Simulation summary

TlAlPSb (space group Pmm2) was studied in HSEsol, where its calculated band gap equals 0.2 eV.